Crystal & Symmetry & Case & Method & Remark & Result \\
\hline
WIr$_7$ intermetallic & Fm$\bar{3}$m & (211) surface plane & r2SCAN & - & surface energy 3.11 J/m2 \\
HfZn4 & Imma & - & r2SCAN & - & bulk modulus 107 GPa \\
KZn2F6 & P-31m & - & r2SCAN & the magnetic order is undecided & largest atomic moment 0.17 μB; magnetisation 0.09 T; size of the spin polarisation at Fermi level 100 %; lead of parallel spins over the best other order 0.0 meV per magnetic atom \\
Mn$_3$Ni$_2$RhP$_3$ (manganese nickel rhodium phosphide) & Amm2 & - & r2SCAN & - & formation energy -0.66 eV/atom \\
Zr3Ge2 & P4/mbm & (001) surface, slab: large & r2SCAN & - & adsorption energy of H by r2SCAN -1.26 eV \\
AgSc16W15N48 & P1 & - & HSE06 & - & computed band gap 1.16 eV \\
Ga$_2$Hf$_5$N$_3$ (gallium hafnium nitride) & R$\bar{3}$m & - & r2SCAN & - & density 12.22 g/cm³; energy above competing phases 49 meV/atom; cohesive energy 6.53 eV/atom; states at Fermi level 0.30 per eV per atom \\
NiAsO$_3$ & P$\bar{3}$1m & (10$\bar{1}$0) surface plane & r2SCAN+U & - & surface energy 0.82 J/m2 \\